hybrid DFT (HSE06) predicts that Ca3HfSn2N6 (space group C2/m) (remark: doubtful: it includes the strain energy of another functional's geometry) has a ΔE_mix vs. R-3m CaHfN2 and R-3m CaSnN2 of 49.91 meV atom⁻¹.